First-principles data

1. Si0.5Ge0.5 (100) (2×1) dimer-reconstructed surface, one H per dimer atom, partly Cl-substituted (3.3 Cl/nm² in place of H), recoil ejection of SiCl from the surface, single trajectory, recoil energy 8.046 eV, whole SiCl group kicked along the outward surface normal, 3 Si–Ge bonds to the surface, group's Si atom 1.93 Å below the topmost atom, 1.22 nm² cell, 0 K: r2SCAN molecular dynamics kinetic energy of the SiCl along the normal (at 10.31 fs) 7.18 eV, kinetic energy of the SiCl along the normal (at 23.69 fs) 4.97 eV, kinetic energy of the SiCl along the normal (at 36.5 fs) 3.35 eV, kinetic energy of the SiCl along the normal (at 54.1 fs) 2.33 eV, kinetic energy of the SiCl along the normal (at 73.9 fs) 1.69 eV, kinetic energy of the SiCl along the normal (at 98.1 fs) 1.19 eV